DFT results

Task: estimate the PBEsol + Boltzmann transport result for Ti adatom on Si-terminated CoSi2(111) (fluorite structure), one per surface cell (termination whose next layer down is (Co) at a depth of 0.77 Å, periodic surface cell of 147 Å²) (remark: the same calculation in r2SCAN missed its lab check on pure metals).
Answer: diffuseness 1 - p of electron scattering (share of drift momentum lost, 0 if specular) 0.603, added resistivity times thickness per surface of a thick film 11.20 μΩ cm nm, diffuse-scattering cross-section per defect 39.4 Å² and rise in resistivity times thickness over the clean surface's, scaled to one defect per nm² 7.33 μΩ cm nm

Q: What does PBEsol + Boltzmann transport give for MnP-type RhSi(010) with 7.8 O atoms/nm², randomly deposited and annealed (ensemble average over 2 supercells, each 142 Å² in surface area) (remark: the same calculation in r2SCAN missed its lab check on pure metals)?
A: The diffuseness 1 - p of electron scattering (share of drift momentum lost, 0 if specular) is 0.945, the added resistivity times thickness per surface of a thick film (averaged over current directions) is 181.13 μΩ cm nm, the added resistivity times thickness per surface of a thick film (current along [100]) is 311.90 μΩ cm nm and the added resistivity times thickness per surface of a thick film (current along [001]) is 50.44 μΩ cm nm.

Task: estimate the r2SCAN + Boltzmann transport result for C54 TiSi2(001) roughened by a compact island of about half a monolayer of its own atoms (157 Å² surface cell, with a the shortest axis and c the longest) (remark: this method missed its lab check on pure metals; the bare face reconstructs in this cell).
Answer: diffuseness 1 - p of electron scattering (share of drift momentum lost, 0 if specular) 0.753, added resistivity times thickness per surface of a thick film (averaged over current directions) 12.36 μΩ cm nm, added resistivity times thickness per surface of a thick film (current along [100]) 13.44 μΩ cm nm and added resistivity times thickness per surface of a thick film (current along [010]) 11.29 μΩ cm nm

Q: What does PBEsol + Boltzmann transport give for hcp-Ru(0001) slab with one S atom adsorbed per supercell (surface area per cell: 101 Å²) (remark: the same calculation in r2SCAN missed its lab check)?
A: The diffuseness 1 - p of electron scattering (share of drift momentum lost, 0 if specular) is 0.372, the added resistivity times thickness per surface of a thick film is 2.67 μΩ cm nm, the diffuse-scattering cross-section per defect is 34.2 Å² and the rise in resistivity times thickness over the clean surface's, scaled to one defect per nm² is 2.46 μΩ cm nm.

Q: What does LAK + Boltzmann transport give for CsCl-type IrAl(110) under a thin melt-quenched SiO2 layer deposited with about 4 extra O atoms per nm² (41 atoms/nm² layer, averaged over 2 samples, 101 Å² surface cell) (remark: the same calculation in r2SCAN missed its lab check on pure metals; a learned potential made the layer; a wider cell would probably scatter more)?
A: The diffuseness 1 - p of electron scattering (share of drift momentum lost, 0 if specular) is 0.483, the added resistivity times thickness per surface of a thick film (averaged over current directions) is 23.58 μΩ cm nm, the added resistivity times thickness per surface of a thick film (current along [001]) is 15.75 μΩ cm nm and the added resistivity times thickness per surface of a thick film (current along [1-10]) is 31.67 μΩ cm nm.

Task: estimate the PBEsol + Boltzmann transport result for P-3m1 Pt2Al3(01-12) under a thin melt-quenched SiO2 layer (40 atoms/nm² layer, averaged over 2 samples, 151 Å² surface cell) (remark: the same calculation in r2SCAN missed its lab check on pure metals; a learned potential made the layer).
Answer: diffuseness 1 - p of electron scattering (share of drift momentum lost, 0 if specular) 0.881, added resistivity times thickness per surface of a thick film (averaged over current directions) 25.17 μΩ cm nm, added resistivity times thickness per surface of a thick film (current along [2-1-10]) 20.71 μΩ cm nm and added resistivity times thickness per surface of a thick film (current along [01-1-1]) 29.62 μΩ cm nm

Q: What does LAK + Boltzmann transport give for bcc W(100) under a thin melt-quenched Ta layer (30 atoms/nm² layer, averaged over 2 samples, 161 Å² surface cell) (remark: the same calculation in r2SCAN missed its lab check; a learned potential made the layer; the bare face reconstructs in this cell; so thin a layer can crystallize, which makes the result depend on the cell; the samples are probably one ordered structure)?
A: The diffuseness 1 - p of electron scattering (share of drift momentum lost, 0 if specular) is 0.612 and the added resistivity times thickness per surface of a thick film is 14.04 μΩ cm nm.

Task: estimate the PBEsol + Boltzmann transport result for face-centered cubic Cu(100) with a commensurate 1×1 adlayer of atomic hydrogen (one atom per cell) (1×1 surface unit cell) (remark: the same calculation in r2SCAN missed its lab check; the layer's order was imposed; the layer has no moiré or disorder to scatter from).
Answer: diffuseness 1 - p of electron scattering (share of drift momentum lost, 0 if specular) 0.023 and added resistivity times thickness per surface of a thick film 0.26 μΩ cm nm

Q: What does r2SCAN + Boltzmann transport give for Si-terminated fluorite NiSi2(111) with one adsorbed C atom per cell (cut with its top layer 0.78 Å above the next (Ni) layer, 151 Å² surface cell) (remark: this method missed its lab check on pure metals)?
A: The diffuseness 1 - p of electron scattering (share of drift momentum lost, 0 if specular) is 0.595, the added resistivity times thickness per surface of a thick film is 18.03 μΩ cm nm, the diffuse-scattering cross-section per defect is 15.0 Å² and the rise in resistivity times thickness over the clean surface's, scaled to one defect per nm² is 4.54 μΩ cm nm.

Q: What does LAK + Boltzmann transport give for Ni-terminated δ-Ni2Si(100) with a flat, clean surface (cut with its top layer 0.19 Å above the next (Si) layer, primitive surface cell) (remark: the same calculation in r2SCAN missed its lab check on pure metals)?
A: The diffuseness 1 - p of electron scattering (share of drift momentum lost, 0 if specular) is 0.531, the added resistivity times thickness per surface of a thick film (averaged over current directions) is 11.71 μΩ cm nm, the added resistivity times thickness per surface of a thick film (current along [010]) is 10.66 μΩ cm nm, the added resistivity times thickness per surface of a thick film (current along [001]) is 12.76 μΩ cm nm, the diffuseness 1 - p of electron scattering (share of drift momentum lost, 0 if specular) (before relaxation) is 0.501 and the added resistivity times thickness per surface of a thick film (if it were fully diffuse) is 22.04 μΩ cm nm.

Task: estimate the r2SCAN + Boltzmann transport result for Si-terminated fluorite NiSi2(111) under a monolayer of hexagonal BN (termination whose next layer down is (Ni) at a depth of 0.78 Å, periodic surface cell of 151 Å²) (remark: this method missed its lab check on pure metals).
Answer: diffuseness 1 - p of electron scattering (share of drift momentum lost, 0 if specular) 0.495 and added resistivity times thickness per surface of a thick film 15.02 μΩ cm nm

Q: What does LAK + Boltzmann transport give for Mo-terminated A15 Mo3Al(110) with a flat, clean surface (cut with its top layer 0.87 Å above the next (Al) layer, primitive surface cell) (remark: the same calculation in r2SCAN missed its lab check on pure metals)?
A: The diffuseness 1 - p of electron scattering (share of drift momentum lost, 0 if specular) is 0.193, the added resistivity times thickness per surface of a thick film (averaged over current directions) is 4.31 μΩ cm nm, the added resistivity times thickness per surface of a thick film (current along [001]) is 3.24 μΩ cm nm, the added resistivity times thickness per surface of a thick film (current along [1-10]) is 5.38 μΩ cm nm, the diffuseness 1 - p of electron scattering (share of drift momentum lost, 0 if specular) (before relaxation) is 0.182 and the added resistivity times thickness per surface of a thick film (if it were fully diffuse) is 22.39 μΩ cm nm.

Task: estimate the LAK + Boltzmann transport result for MnP-type PtSi(010) with random on-lattice roughness from 0.5 ML of self-adatoms (ensemble average over 2 supercells, each 134 Å² in surface area) (remark: the same calculation in r2SCAN missed its lab check on pure metals).
Answer: diffuseness 1 - p of electron scattering (share of drift momentum lost, 0 if specular) 0.856, added resistivity times thickness per surface of a thick film (averaged over current directions) 24.53 μΩ cm nm, added resistivity times thickness per surface of a thick film (current along [100]) 23.79 μΩ cm nm and added resistivity times thickness per surface of a thick film (current along [001]) 25.28 μΩ cm nm

Task: estimate the PBEsol + Boltzmann transport result for fcc Rh(111) after random deposition of 8.0 C atoms per nm² and a subsequent anneal (ensemble average over 2 supercells, each 100 Å² in surface area) (remark: the same calculation in r2SCAN missed its lab check).
Answer: diffuseness 1 - p of electron scattering (share of drift momentum lost, 0 if specular) 0.880 and added resistivity times thickness per surface of a thick film 4.59 μΩ cm nm

Task: estimate the r2SCAN + Boltzmann transport result for CsCl-type RuAl(110) with 8.0 H atoms/nm², randomly deposited and annealed (ensemble average over 2 supercells, each 101 Å² in surface area) (remark: this method missed its lab check on pure metals).
Answer: diffuseness 1 - p of electron scattering (share of drift momentum lost, 0 if specular) 0.550, added resistivity times thickness per surface of a thick film (averaged over current directions) 6.00 μΩ cm nm, added resistivity times thickness per surface of a thick film (current along [001]) 2.10 μΩ cm nm and added resistivity times thickness per surface of a thick film (current along [1-10]) 9.89 μΩ cm nm

Task: estimate the PBEsol+SOC + Boltzmann transport result for P-3m1 Pt2Al3(01-12) with one adsorbed N atom per cell (surface area per cell: 151 Å²) (remark: the same calculation in r2SCAN missed its lab check on pure metals).
Answer: diffuseness 1 - p of electron scattering (share of drift momentum lost, 0 if specular) 0.743, added resistivity times thickness per surface of a thick film (averaged over current directions) 22.17 μΩ cm nm, added resistivity times thickness per surface of a thick film (current along [2-1-10]) 14.21 μΩ cm nm, added resistivity times thickness per surface of a thick film (current along [01-1-1]) 30.25 μΩ cm nm, diffuse-scattering cross-section per defect 30.0 Å² and rise in resistivity times thickness over the clean surface's, scaled to one defect per nm² 8.96 μΩ cm nm